formula; symmetry; method; ΔEf [eV per atom]
MgPt6Pd; Fm-3m; DFT (r2SCAN); -0.36